First-principles data

Crystal	Space group	Method	Enthalpy of formation [eV atom⁻¹]
rhombohedral Li4PrZnSb3	R3m	DFT-r2SCAN	-0.79
CsLiTl2Cl6	F-43m	rev-vdW-DF2	-1.42